Simulation summary

HSE06-D3(BJ)//r2SCAN+rVV10 gives trimethylindium adsorbed on a full inhibitor layer of (dimethylamino)trimethylsilane (bound by SiMe3(NMe2) + H* → SiC3H9* + C2H7N; 2.8 per nm²), less one molecule per cell, on amorphous SiO2 with 4.1 OH per nm² (1.45 nm² cell) (remark: not checked against measurements; one patch of a glass that a learned potential made; the slab has a lower form) a molecular adsorption energy (negative if bound) of -0.71 eV.
r2SCAN+rVV10 predicts that (cyclopentadienyl)tris(dimethylamido)hafnium adsorbed on a full inhibitor layer of iodoethane (bound by EtI → C2H5* + I*; 1.7 per nm²), less one molecule per cell, on OH-terminated amorphous HfO₂ (6.7 OH nm⁻²) (1.19 nm² supercell) (remark: not checked against measurements; one patch of a glass that a learned potential made) has a molecular adsorption energy (negative if bound) of -1.36 eV.